Calculated properties

Formula & System & Theory & Remark & Result \\
\hline
unsupported (111) nanosheet comprising 5 cationic layers of c-ZrO2 (Fm-3m) & adsorbate-free, no symmetry breaking allowed & r²SCAN+rVV10 & not checked against measurements; keeps its phase only while its symmetry is held & effective coordination number in cation layer 1 (counted from the surface, mean of both faces) 7.0; effective coordination number in cation layer 2 (counted from the surface, mean of both faces) 8.0; effective coordination number in cation layer 3 (counted from the surface, mean of both faces) 8.0 \\
a free-standing (110) film of 7 cation layers cut from rock salt (Fm-3m) AlN & bare & r²SCAN+rVV10 & not checked against measurements & effective coordination number in cation layer 1 (counted from the surface, mean of both faces) 3.9; effective coordination number in cation layer 2 (counted from the surface, mean of both faces) 5.8; effective coordination number in cation layer 3 (counted from the surface, mean of both faces) 6.0; effective coordination number in cation layer 4 (counted from the surface, mean of both faces) 6.0 \\
slab model of the monoclinic HfO2 (001) surface (P21/c, free-standing, 6 cation layers) & pristine surfaces, ε_biaxial = +3% & r²SCAN+rVV10 & not checked against measurements & effective coordination number in cation layer 1 (counted from the surface, mean of both faces) 4.9; effective coordination number in cation layer 2 (counted from the surface, mean of both faces) 6.0; effective coordination number in cation layer 3 (counted from the surface, mean of both faces) 6.3 \\
a free-standing (0001) film of 5 cation layers cut from α (corundum, R-3c) Ga2O3 & indexed on a 5.0 × 5.0 × 13.4 Å cell, bare & r²SCAN+rVV10 & not checked against measurements & effective coordination number in cation layer 1 (counted from the surface, mean of both faces) 4.3; effective coordination number in cation layer 2 (counted from the surface, mean of both faces) 5.9; effective coordination number in cation layer 3 (counted from the surface, mean of both faces) 5.6 \\
free-standing Hf0.5Zr0.5O2 slab (parent phase: tetragonal P42/nmc, orientation: (001), cation layers: 6) & 1 peroxo-type O adatom(s) per 26 Å² surface cell on each side, layer-by-layer Hf/Zr ordering, indices of the 3.6 × 3.6 × 5.2 Å bulk cell & r²SCAN+rVV10 & not checked against measurements & effective coordination number in cation layer 1 (counted from the surface, mean of both faces) 5.8; effective coordination number in cation layer 2 (counted from the surface, mean of both faces) 6.2; effective coordination number in cation layer 3 (counted from the surface, mean of both faces) 6.4 \\
a free-standing (001) film of 6 cation layers cut from anatase (I41/amd) TiO2 & 2×2 cell, with 3 HF taken up on each face per 57 Å² cell & r²SCAN+rVV10 & not checked against measurements & effective coordination number in cation layer 1 (counted from the surface, mean of both faces) 5.2; effective coordination number in cation layer 2 (counted from the surface, mean of both faces) 5.9; effective coordination number in cation layer 3 (counted from the surface, mean of both faces) 6.0 \\
a free-standing (100) film of 8 cation layers cut from rock salt (Fm-3m) MgO & 2×2 cell, with 2 × (O replaced by 2 F) on each face per 35 Å² cell & r²SCAN+rVV10 & not checked against measurements & effective coordination number in cation layer 1 (counted from the surface, mean of both faces) 4.4; effective coordination number in cation layer 2 (counted from the surface, mean of both faces) 5.9; effective coordination number in cation layer 3 (counted from the surface, mean of both faces) 6.0; effective coordination number in cation layer 4 (counted from the surface, mean of both faces) 6.0 \\
free-standing wurtzite (P6_3mc) ZnO(10-10) slab with 6 cation layers & clean surface & r²SCAN+rVV10 & not checked against measurements & effective coordination number in cation layer 1 (counted from the surface, mean of both faces) 3.4; effective coordination number in cation layer 2 (counted from the surface, mean of both faces) 4.0; effective coordination number in cation layer 3 (counted from the surface, mean of both faces) 4.0 \\
(001) slab in vacuum with 4 cation layers cleaved from bulk θ-Al2O3 (space group C2/m) & 11.8 x 2.9 x 5.6 Å reference cell for hkl, uncovered surfaces & r²SCAN+rVV10 & not checked against measurements; it may have no barrier to the lower form; only metastable & effective coordination number in cation layer 1 (counted from the surface, mean of both faces) 4.2; effective coordination number in cation layer 2 (counted from the surface, mean of both faces) 4.9 \\
free-standing (01-11) film of 6 cation layers cut from hexagonal (P-3m1) La2O3 & clean surfaces, biaxial strain ε = -2%, indices of the 3.9 × 3.9 × 6.1 Å bulk cell & r²SCAN+rVV10 & not checked against measurements & effective coordination number in cation layer 1 (counted from the surface, mean of both faces) 5.2; effective coordination number in cation layer 2 (counted from the surface, mean of both faces) 6.0; effective coordination number in cation layer 3 (counted from the surface, mean of both faces) 5.9 \\